Computed values

## Na2CaMo6Se8 [P1]
r²SCAN results
formation energy per atom: -0.91 eV/atom

## ZnSiP2 [Pna21]
HSE06 results
formation energy per atom: -0.39 eV/atom
observed: ZnSiP2 (I-42d): formation enthalpy -123.9 kJ/mol

## Ba2Ir3Ge3 [P63/mcm]
r2SCAN+rVV10 results
formation energy per atom: -0.39 eV/atom

## Ag12Ge6OS12 [P1]
r²SCAN results
formation energy per atom: -0.29 eV/atom

## InGa2S4 [P1]
r2SCAN+rVV10 results
formation energy per atom: -0.76 eV/atom

## Mn2TiTe4 [Pnma]
r²SCAN results
formation energy per atom: -0.62 eV/atom

## Cs4In3AlSi2P8 [P222]
r2SCAN+rVV10 results
formation energy per atom: -0.55 eV/atom

## Bi2Sc3SbO12 [P-1]
r2SCAN+rVV10 results
formation energy per atom: -2.33 eV/atom

## ScAl4N5 [R3m]
r²SCAN results
formation energy per atom: -1.65 eV/atom

## Tl2Ru2O7 [Fd-3m]
r²SCAN results
formation energy per atom: -1.04 eV/atom

## CsAg4Sb2 [R-3m]
r2SCAN+rVV10 results
formation energy per atom: -0.17 eV/atom

## strontium hexafluorogermanate [P-1], spin polarization neglected
r²SCAN results
formation energy per atom: -3.29 eV/atom

## ThMo2 [Fd-3m]
PBEsol results
formation energy per atom: 0.14 eV/atom

## Zr2N2Po [P21/m], spin polarization neglected
r²SCAN results
formation energy per atom: -1.55 eV/atom

## K7Sc2In7O16 [R3m]
r²SCAN results
formation energy per atom: -2.03 eV/atom

## K2SrTh4Mg6P6N4S [I4/mmm]
r2SCAN+rVV10 results
formation energy per atom: -1.37 eV/atom